compound  case  theory  d(Cu–Cu) of the most-stretched pair at the stress maximum [Å]  maximum cavity radius at peak stress, measured to the closest nucleus [Å]  maximum relative lateral slip of neighbor atoms at the stress maximum [Å]
Ge segregated to a substitutional site at the Σ5 (310)[001] STGB in fcc Cu  0.20 nm² of boundary per Ge atom, tensile test along the boundary normal at T = 0 K, in-plane lattice constants held fixed, 40-site bicrystal, shortest in-plane dimension 3.6 Å, boundary separation 12 Å, zero strain at the length of the solute-free bicrystal  r²SCAN  3.91  2.2  0.4